{"formula": "GeSi2O6", "sg": "C2, No. 5", "xc": "PW91", "computed minimum direct band gap [eV]": 4.432}
{"formula": "Rb2LaV2O7", "sg": "P-1", "xc": "r²SCAN", "magnetization M [μB per atom]": 0.08}
{"formula": "WTiCs2Cl6", "sg": "P-3m1, No. 164", "xc": "PET-MAD-S 1.6 (machine-learned potential)", "frequency of the lowest Γ-point optical mode (negative values denote imaginary frequencies) [1/cm]": -269.5}
{"formula": "AlGa3O6", "sg": "Pm", "xc": "GGA-PBE", "remark": "doubtful: it includes the strain energy of another functional's geometry", "formation energy [eV/atom]": -1.92}
{"formula": "NbTaC2", "sg": "Ama2, No. 40", "xc": "LDA", "computed band gap Eg [eV]": 0.00}
{"formula": "BePb2S2Se", "sg": "P3m1, No. 156", "xc": "GGA-PBEsol", "remark": "without LO-TO splitting", "highest Γ-point phonon frequency [1/cm]": 371}
{"formula": "FeMn4CuS8", "sg": "F-43m, No. 216", "xc": "LDA", "magnetization M [μB per atom]": 0.50}
{"formula": "NbSbBr", "sg": "P-6m2", "case": "+0.5% biaxial strain in the (0001) plane", "xc": "rev-vdW-DF2", "mean atomic volume [Å^3/atom]": 23.7}
{"formula": "Y2LuO4Cl", "sg": "P4/mmm, No. 123", "case": "6 GPa", "xc": "PET-OMAD-S (machine-learned potential)", "mean atomic volume [Å^3/atom]": 14.9}
{"formula": "TiKO3", "sg": "P4mm, No. 99", "xc": "r²SCAN", "mean density of states in a window of roughly ±0.2 eV centred on EF [states/eV per atom]": 0.499}
{"formula": "Bi3SbSe2Te4", "case": "sheet, isotropic in-plane strain of +1.5%", "xc": "PBE+rVV10L", "remark": "doubtful", "conduction band minimum below the vacuum level [eV]": 4.98}
{"formula": "MgHg2STe2", "sg": "Imm2, No. 44", "case": "under uniaxial strain of +2% in the [100] direction", "xc": "LDA", "mean atomic volume [Å^3/atom]": 29.4}
{"formula": "W2HfTa2C5", "sg": "C2/m, No. 12", "xc": "LDA", "mean atomic volume [Å^3/atom]": 10.7}
{"formula": "In2SeS", "case": "sheet, +4% in-plane uniaxial strain perpendicular to the shortest lattice vector, other dimensions fixed", "xc": "LDA", "ionisation energy [eV]": 6.23}
{"formula": "CdS", "sg": "P63mc, No. 186", "xc": "r²SCAN", "bulk modulus [GPa]": 60, "observed": "CdS (greenockite, P63mc): bulk modulus = 62.7 GPa (single crystal, 298 K, adiabatic)"}
{"formula": "NiFeB2", "sg": "Pmn21, No. 31", "xc": "GGA-PBE", "longest Fe–neighbour distance in the first coordination sphere [Å]": 2.131}
{"formula": "LaCd4Ba", "sg": "F-43m, No. 216", "xc": "PBEsol+SOC", "computed band gap Eg [eV]": 0.00}
{"formula": "InYN2", "sg": "P4/mmm, No. 123", "xc": "GGA-PBEsol", "mean atomic volume [Å^3/atom]": 13.8}
{"formula": "H12CuSnN2O6", "sg": "P-1, No. 2", "case": "+3% (100) biaxial strain", "xc": "rev-vdW-DF2", "remark": "doubtful", "CBM effective mass [m₀]": 3.42}
{"formula": "TlFe2", "sg": "Cmmm, No. 65", "xc": "GGA-PBE", "remark": "not the ground state; doubtful: it includes the strain energy of another functional's geometry", "formation energy [eV/atom]": 0.64}
{"formula": "Hg7S4Se3", "sg": "R3m, No. 160", "xc": "optB88-vdW", "mean atomic volume [Å^3/atom]": 28.5}
{"formula": "ZnHg4SeTe4", "sg": "R3m, No. 160", "xc": "LDA+SOC", "remark": "doubtful: it includes the strain energy of another functional's geometry", "formation energy [eV/atom]": -0.19}
{"formula": "LuYLa2O6", "sg": "Pm, No. 6", "case": "-1.6% (100) biaxial strain", "xc": "GGA-PBE", "remark": "doubtful", "CBM effective mass [m₀]": 1.51}
{"formula": "Co7Si4", "sg": "P-6m2, No. 187", "case": "in the ferromagnetic phase", "xc": "GGA-PBE", "remark": "doubtful: the average over energy may be far from the value at the Fermi level itself, and can even change the other way", "mean density of states in a window of roughly ±0.4 eV centred on EF [states/eV per atom]": 1.026}
{"formula": "Sn2Si3", "sg": "Cm", "xc": "GGA-PBEsol", "mean atomic volume [Å^3/atom]": 25.3}
{"formula": "AlInPAs", "sg": "Pmm2, No. 25", "case": "under uniaxial strain of +2% in the [100] direction", "xc": "PET-MAD-S 1.6 (machine-learned potential)", "mean atomic volume [Å^3/atom]": 24.4}
{"formula": "ZnMgF4", "sg": "Cmmm, No. 65", "xc": "LDA", "remark": "doubtful", "direction-averaged hole mass mh (harmonic mean) [m₀]": 2.148}
{"formula": "ZnMgO2", "sg": "P-3m1, No. 164", "case": "+2.4% [11-20] uniaxial strain, lateral dimensions fixed", "xc": "r2SCAN+D3(BJ)-ATM", "CBM effective mass [m₀]": 0.34}
{"formula": "PdCuNa4F8", "sg": "P-1, No. 2", "case": "+0.8% (100) biaxial strain", "xc": "r²SCAN", "maximum spin magnetic moment on a single atom [μB]": 0.764}
{"formula": "LaAu3SiAl", "sg": "P2/m", "case": "-4.5% uniaxial strain along [100]", "xc": "r2SCAN+D4", "mean density of states in a window of roughly ±0.2 eV centred on EF [states/eV per atom]": 0.351}
{"formula": "PbO", "case": "sheet, +2% uniaxial strain along a shortest lattice vector, other dimensions held", "xc": "SevenNet-0+D3(BJ) (machine-learned potential)", "frequency of the lowest Γ-point optical mode (negative values denote imaginary frequencies) [1/cm]": -68.61}
{"formula": "cubic ZrN", "xc": "r²SCAN", "remark": "without LO-TO splitting", "highest Γ-point phonon frequency [1/cm]": 484}